DFT results

Task: estimate the r2SCAN, with independent particles result for L12 Ni3Fe.
Answer: k_film(365 nm) 3.48 and n (film, λ = 365 nm) 1.57

Task: estimate the r2SCAN, with independent particles result for RuIrO4 (ruthenium iridium oxide) (Cmmm, orthorhombic).
Answer: k_film(365 nm) 1.08 and n (film, λ = 365 nm) 2.65

Q: What does r2SCAN+U with the gap of HSE06, with independent particles give for SrCaCuP2O8 (Cm, monoclinic)?
A: The k_film(365 nm) is 0.00 and the n (film, λ = 365 nm) is 1.71.

Q: What does r2SCAN, with independent particles give for Ni16Mn6Si7 G-phase?
A: The k_film(365 nm) is 2.61 and the n (film, λ = 365 nm) is 2.02.

Task: estimate the r2SCAN with the gap of HSE06, with independent particles result for Mg3WO6 (magnesium tungsten oxide) (P21/c, monoclinic).
Answer: k_film(365 nm) 0.00 and n (film, λ = 365 nm) 2.25

Q: What does r2SCAN, with independent particles give for Bi5Zr2O12 (bismuth zirconium oxide) (C2/m, monoclinic)?
A: The k_film(365 nm) is 0.31 and the n (film, λ = 365 nm) is 2.65.

Q: What does r2SCAN+rVV10 with the gap of HSE06, with independent particles give for Bi2MgSnO6 (bismuth magnesium tin oxide) (P21/c, monoclinic)?
A: The k_film(365 nm) is 0.00 and the n (film, λ = 365 nm) is 2.62.

Q: What does r2SCAN, with independent particles give for NiAs-type ScTe?
A: The k_film(365 nm) is 1.22 and the n (film, λ = 365 nm) is 2.72.